Simulation summary

1. Mg2HfZrN4 (P2/m, #10), -2% (001) biaxial strain: hybrid DFT (HSE06) volume 10.9 Å³/atom
2. MgPo (F-43m): RPA@r²SCAN energy of formation -0.85 eV/atom